DFT results

monoclinic ordered Mg<sub>0.4</sub>Zn<sub>0.6</sub>S<sub>0.2</sub>Se<sub>0.8</sub> (Cm, #8); rVV10 (remark: doubtful: it includes the strain energy of another functional's geometry); ΔE<sub>f</sub> -0.96 eV atom⁻¹
orthorhombic Ga<sub>2</sub>VTa (Amm2, #38); r2SCAN meta-GGA; ΔE<sub>f</sub> -0.17 eV atom⁻¹
trigonal SnInAuPd<sub>2</sub> (P3m1, #156); SCAN (remark: doubtful: it includes the strain energy of another functional's geometry); ΔE<sub>f</sub> -0.42 eV atom⁻¹
monoclinic Sc<sub>3</sub>Na<sub>2</sub>KSe<sub>6</sub> (Cm, #8); vdW-DF3-opt2 (remark: doubtful: it includes the strain energy of another functional's geometry); ΔE<sub>f</sub> -1.66 eV atom⁻¹
K2PBr5 (I4mm); SevenNet-l3i5 (machine-learned potential); ΔE<sub>f</sub> -1.11 eV atom⁻¹
MnFe2In (Fm-3m); DFT (PBEsol) (remark: not the ground state); ΔE<sub>f</sub> 0.28 eV atom⁻¹
rhombohedral GeGa<sub>2</sub>Te<sub>4</sub> (R-3m, #166); r2SCAN+rVV10; ΔE<sub>f</sub> -0.17 eV atom⁻¹
tetragonal Sr<sub>2</sub>Ge<sub>3</sub>Al<sub>5</sub> (P-4m2, #115); HSE06 hybrid DFT (remark: doubtful: it includes the strain energy of another functional's geometry); ΔE<sub>f</sub> -0.23 eV atom⁻¹
trigonal MoV<sub>3</sub>S<sub>5</sub>Se<sub>3</sub> (P3m1, #156); HSE06+D3(BJ); ΔE<sub>f</sub> -1.01 eV atom⁻¹
orthorhombic CrLaSi<sub>2</sub> (Cmcm, #63); SevenNet-0 (machine-learned potential) (remark: not the ground state); ΔE<sub>f</sub> -0.56 eV atom⁻¹
rhombohedral Ca<sub>3</sub>Sr<sub>2</sub>BaAs<sub>6</sub> (R32, #155); BEEF-vdW; ΔE<sub>f</sub> -1.10 eV atom⁻¹
monoclinic BaAs<sub>2</sub>Bi (C2/m, #12); r2SCAN+D3(BJ)-ATM; ΔE<sub>f</sub> -0.66 eV atom⁻¹